At the HSE level, TiIrRhSn [I-4m2, no. 119] shows a N(E) within ~0.4 eV of EF of 0.147 states/eV per atom, a maximum phonon frequency at Γ (simulation cell) of 315.0 cm⁻¹ and a mixing enthalpy with respect to I4/mmm TiRh2Sn and I4/mmm TiIr2Sn of -13.67 meV atom⁻¹.
At the vdW-DF3-opt1 level, SnSi4Ge5 [Imm2] (remark: doubtful: it includes the strain energy of another functional's geometry) shows an E_f of 0.0 eV per atom.
According to LDA, Zr4AlN3 [Pm-3m, no. 221] has a N(E) within ~0.2 eV of EF of 0.341 states/eV per atom.
According to r²SCAN, Ni3In2Bi [P-6m2, no. 187] has an E_f of -0.1 eV per atom.